Computed values

## 3C-carborundum (space group F4̄3m), hafnium substituting for carbon, uncharged, Hf shifted off its lattice site, akin to an interstitial next to a vacancy, 1E20 defects per cm³
PBEsol (partly with r2SCAN force constants) + T-matrix and Boltzmann transport results
remark: the same calculation in r2SCAN missed its lab check; may not be converged in the phonon mesh; from a small supercell, whose images affect the defect strongly
reduction of the lattice thermal conductivity at 300 K: 77 %
added thermal resistivity at 300 K: 6.8 m K/kW

## bixbyite In2O3 (space group Ia-3), C on O's site, charge +4, C relaxed off the site, like an interstitial beside a vacancy, no free-carrier scattering, 1e20 defects/cm³
HSE06 (partly with r2SCAN force constants) + T-matrix and Boltzmann transport results
remark: the same calculation in r2SCAN missed its lab check on dopants that give free carriers; the defect's scattering is probably a little low; the change in the bonds probably reaches beyond the atoms calculated; rough, as an atom is too loosely held to be harmonic
reduction of the lattice thermal conductivity at 300 K: 32 %
added thermal resistivity at 300 K: 37 m K/kW

## diamond (carbon), chlorine at an interstitial site, [defect] = 1×10²⁰ cm⁻³, q = +1, ignoring scattering from mobile carriers
r2SCAN + T-matrix and Boltzmann transport results
remark: this method missed its lab check on dopants that give free carriers
reduction of the lattice thermal conductivity at 300 K: 80 %
added thermal resistivity at 300 K: 1.8 m K/kW

## diamond cubic Si (space group Fd-3m), O on Si's site, neutral, O relaxed off the site, like an interstitial beside a vacancy, 1e20 defects/cm³
r2SCAN + T-matrix and Boltzmann transport results
remark: this method missed its lab check
reduction of the lattice thermal conductivity at 300 K: 69 %
added thermal resistivity at 300 K: 13 m K/kW

## c-boron nitride, tantalum substituting for boron, neutral defect with 2 unpaired electrons, concentration 1 × 10²⁰ cm⁻³
HSE06 (partly with r2SCAN force constants) + T-matrix and Boltzmann transport results
remark: the same calculation in r2SCAN missed its lab check; leaves out scattering by the defect's spin or reorientation; the force constants are rough
reduction of the lattice thermal conductivity at 300 K: 68 %
added thermal resistivity at 300 K: 2.3 m K/kW

## beta-trisilicon tetranitride, boron substituting for nitrogen, N(2c) site on the threefold axis, neutral, off-center B, defect concentration 1 × 10²⁰ cm⁻³, directionally averaged
HSE06 (partly with r2SCAN force constants) + T-matrix and Boltzmann transport results
remark: the same calculation in r2SCAN missed its lab check; this method makes the pure crystal's conductivity far too high; a defect's relative effect may be much too large
reduction of the lattice thermal conductivity at 300 K: 35 %

## zinc-blende AlP (space group F-43m), As on Al's site, neutral, 1e20 defects/cm³
PBEsol (partly with r2SCAN force constants) + T-matrix and Boltzmann transport results
remark: the same calculation in r2SCAN missed its lab check; from a small supercell, whose images affect the defect strongly
reduction of the lattice thermal conductivity at 300 K: 59 %
added thermal resistivity at 300 K: 18 m K/kW

## α-aluminum(III) oxide, manganese substituting for aluminum, q = +1, S = 3/2, n_def = 1×10²⁰ cm⁻³, without phonon–carrier scattering, orientational average
HSE06 (partly with r2SCAN force constants) + T-matrix and Boltzmann transport results
remark: the same calculation in r2SCAN missed its lab check on dopants that give free carriers; the defect's scattering is probably a little low; leaves out scattering by the defect's spin or reorientation
reduction of the lattice thermal conductivity at 300 K: 7.7 %
added thermal resistivity at 300 K: 2.2 m K/kW

## monoclinic gallium sesquioxide, sodium substituting for gallium, q = -2 defects on Ga(oct) sites at 1E20/cm³, excl. free-carrier scattering, directional avg.
HSE06 (partly with r2SCAN force constants) + T-matrix and Boltzmann transport results
remark: the same calculation in r2SCAN missed its lab check on dopants that give free carriers; the defect's scattering is probably a little low; probably a little high, from the phonon mesh
reduction of the lattice thermal conductivity at 300 K: 10 %
added thermal resistivity at 300 K: 7.2 m K/kW

## IGZO (space group R3m), arsenic substituting for zinc, ordered host, defect charge +1, defect density 1E20/cm³, carrier scattering of phonons omitted, direction-averaged
HSE06 (partly with r2SCAN force constants) + T-matrix and Boltzmann transport results
remark: the same calculation in r2SCAN missed its lab check on dopants that give free carriers; the defect's scattering is probably a little low; the real, disordered material conducts heat much less well; probably a little high, from the phonon mesh
reduction of the lattice thermal conductivity at 300 K: 34 %
added thermal resistivity at 300 K: 21 m K/kW

## aluminium nitride, arsenic substituting for nitrogen, 1×10²⁰ defects per cm³ in the +1 charge state, 1 unpaired spin each, without phonon-carrier scattering, isotropic average
r2SCAN + T-matrix and Boltzmann transport results
remark: this method missed its lab check on dopants that give free carriers; the defect's scattering is probably a little low; leaves out scattering by the defect's spin or reorientation
reduction of the lattice thermal conductivity at 300 K: 71 %
added thermal resistivity at 300 K: 7.1 m K/kW

## zinc-blende GaAs (space group F-43m), interstitial Al, charge +1, no free-carrier scattering, 1e20 defects/cm³
r2SCAN + T-matrix and Boltzmann transport results
remark: this method missed its lab check on dopants that give free carriers; the defect's scattering is probably a little low
reduction of the lattice thermal conductivity at 300 K: 47 %
added thermal resistivity at 300 K: 21 m K/kW

## wurtzite beryllium monoxide, zinc substituting for beryllium, direction-averaged, at a neutral defect density of 1e20 cm^-3
r2SCAN + T-matrix and Boltzmann transport results
remark: this method missed its lab check
reduction of the lattice thermal conductivity at 300 K: 52 %
added thermal resistivity at 300 K: 3.0 m K/kW

## gallium mononitride, lithium at an interstitial site, +1 charge state, 1 × 10²⁰ defects per cm³, excluding scattering by free carriers, isotropic average
PBEsol (partly with r2SCAN force constants) + T-matrix and Boltzmann transport results
remark: the same calculation in r2SCAN missed its lab check on dopants that give free carriers; the defect's scattering is probably a little low
reduction of the lattice thermal conductivity at 300 K: 32 %
added thermal resistivity at 300 K: 2.1 m K/kW

## magnesium monoxide, arsenic substituting for oxygen, [defect] = 1×10²⁰ cm⁻³, q = -1, ignoring scattering from mobile carriers
PBEsol (partly with r2SCAN force constants) + T-matrix and Boltzmann transport results
remark: the same calculation in r2SCAN missed its lab check on dopants that give free carriers; the defect's scattering is probably a little low
reduction of the lattice thermal conductivity at 300 K: 35 %
added thermal resistivity at 300 K: 10 m K/kW

## diamond-cubic Ge (space group Fd-3m), Li on Ge's site, charge -3, Li relaxed off the site, like an interstitial beside a vacancy, no free-carrier scattering, 1e20 defects/cm³
HSE06 (partly with r2SCAN force constants) + T-matrix and Boltzmann transport results
remark: the same calculation in r2SCAN missed its lab check on dopants that give free carriers; rough, as its electronic state depends on the k-points; rough, as an atom is too loosely held to be harmonic
reduction of the lattice thermal conductivity at 300 K: 63 %
added thermal resistivity at 300 K: 26 m K/kW

## zinc-blende GeSi, magnesium at an interstitial site, ordered model, q = +2, n_def = 1×10²⁰ cm⁻³, without phonon-carrier scattering
HSE06 (partly with r2SCAN force constants) + T-matrix and Boltzmann transport results
remark: the same calculation in r2SCAN missed its lab check on dopants that give free carriers; the real, disordered material conducts heat much less well
reduction of the lattice thermal conductivity at 300 K: 33 %
added thermal resistivity at 300 K: 3.8 m K/kW

## indium monophosphide, boron substituting for phosphorus, [defect] = 1×10²⁰ cm⁻³, q = -2, ignoring scattering from mobile carriers
r2SCAN + T-matrix and Boltzmann transport results
remark: this method missed its lab check on dopants that give free carriers; the defect's scattering is probably a little low
reduction of the lattice thermal conductivity at 300 K: 39 %
added thermal resistivity at 300 K: 10 m K/kW

## zinc-blende GaP (space group F-43m), vacancy on P's site, charge +1, no free-carrier scattering, 1e20 defects/cm³
r2SCAN + T-matrix and Boltzmann transport results
remark: this method missed its lab check on dopants that give free carriers; the defect's scattering is probably a little low; a lower structure may have been missed; this charge state may not be the stable one; rough, as an atom is too loosely held to be harmonic
reduction of the lattice thermal conductivity at 300 K: 79 %
added thermal resistivity at 300 K: 36 m K/kW

## indium monoarsenide, calcium substituting for indium, [defect] = 1×10²⁰ cm⁻³, q = -1, ignoring scattering from mobile carriers
r2SCAN + T-matrix and Boltzmann transport results
remark: this method missed its lab check on dopants that give free carriers; the defect's scattering is probably a little low; the host's gap nearly or wholly closes in this functional
reduction of the lattice thermal conductivity at 300 K: 53 %
added thermal resistivity at 300 K: 46 m K/kW

## cubic BAs (space group F-43m), interstitial F, charge -1, no free-carrier scattering, 1e20 defects/cm³
HSE06 (partly with r2SCAN force constants) + T-matrix and Boltzmann transport results
remark: the same calculation in r2SCAN missed its lab check on dopants that give free carriers
reduction of the lattice thermal conductivity at 300 K: 81 %
added thermal resistivity at 300 K: 2.6 m K/kW

## zinc monoxide, lithium at an interstitial site, +1 charge state, 1 × 10²⁰ defects per cm³, excluding scattering by free carriers, isotropic average
HSE06 (partly with r2SCAN force constants) + T-matrix and Boltzmann transport results
remark: the same calculation in r2SCAN missed its lab check on dopants that give free carriers; the defect's scattering is probably a little low
reduction of the lattice thermal conductivity at 300 K: 21 %
added thermal resistivity at 300 K: 5.0 m K/kW

## zinc-blende AlAs (space group F-43m), vacancy on As's site, charge +3, no free-carrier scattering, 1e20 defects/cm³
r2SCAN + T-matrix and Boltzmann transport results
remark: this method missed its lab check on dopants that give free carriers; the defect's scattering is probably a little low; a lower structure may have been missed; this charge state may not be the stable one
reduction of the lattice thermal conductivity at 300 K: 78 %
added thermal resistivity at 300 K: 35 m K/kW

## zinc monoselenide, magnesium substituting for zinc, 1 × 10²⁰ neutral defects per cubic centimeter
PBEsol (partly with r2SCAN force constants) + T-matrix and Boltzmann transport results
remark: the same calculation in r2SCAN missed its lab check
reduction of the lattice thermal conductivity at 300 K: 8.4 %
added thermal resistivity at 300 K: 5.0 m K/kW